Calculated properties

HSE06 predicts that mobile electrons in PbFCl-type NdSF has a Seebeck coefficient at 900 K (doping 1e+18 per cm³) of -525 μV/K, a Seebeck coefficient at 900 K (doping 1e+19 per cm³) of -328 μV/K and a Seebeck coefficient at 900 K (doping 1e+20 per cm³) of -148 μV/K. r²SCAN+U and PBEsol+U predicts that trititanium pentaoxide (P2/c) has a highest polar longitudinal frequency of 835 cm-1. r2SCAN gives Ag4MnGe2S7 (Cc) a rms displacement at 298 K (Ge, a) of 0.108 Å, a rms displacement at 298 K (Ge, b) of 0.111 Å, a rms displacement at 298 K (Ge, c) of 0.112 Å, a rms displacement at 298 K (S, a) of 0.132 Å, a rms displacement at 298 K (S, b) of 0.134 Å and a rms displacement at 298 K (S, c) of 0.128 Å. r2SCAN predicts that ScCo3C (Pm-3m) has a mean phonon frequency (Sc) of 218 cm-1, a mean phonon frequency (Co) of 196 cm-1 and a mean phonon frequency (C) of 595 cm-1. r²SCAN+U and HSE06 gives Ba3MgW2O9 (C2) an electronic permittivity of 5.73, an ionic permittivity of 16.4, a refractive index of 2.39, a birefringence of 0.165, a reflectance below the gap of 0.169 and an electronic polarisability of 29.6 Å³ per formula unit. r²SCAN and r²SCAN+rVV10 gives AgCd2InS4 (Cm) a highest polar longitudinal frequency of 343 cm-1. r2SCAN predicts that erbium borate (C2/c) has a hole Frohlich coupling of 6.37 and a mean longitudinal polar phonon of 71 meV. r²SCAN with spin–orbit coupling gives mobile electrons in rhombohedral LN (R3c) a Seebeck coefficient at 300 K (doping 1e+18 per cm³) of -733 μV/K, a Seebeck coefficient at 300 K (doping 1e+19 per cm³) of -535 μV/K, a Seebeck coefficient at 300 K (doping 1e+20 per cm³) of -340 μV/K and a Seebeck coefficient at 300 K (doping 1e+21 per cm³) of -167 μV/K.